initially bare Al(111), then modified (added F: 21.8 per nm²), recoil ejection of F from the surface, kick along the outward normal to the F atom, which has 2 F-Al bonds to the surface and is outermost, 0.83 nm² cell at 0 K, one trajectory after a recoil of 9.782 eV; r2SCAN molecular dynamics (remark: the fragment may still share charge with the slab where its flight was stopped); kinetic energy of the F along the normal (at 5.53 fs): 8.47 eV; kinetic energy of the F along the normal (at 11.71 fs): 6.26 eV; kinetic energy of the F along the normal (at 17.67 fs): 4.68 eV; kinetic energy of the F along the normal (at 26.07 fs): 3.28 eV; kinetic energy of the F along the normal (at 36.06 fs): 2.33 eV; kinetic energy of the F along the normal (at 45.71 fs): 1.83 eV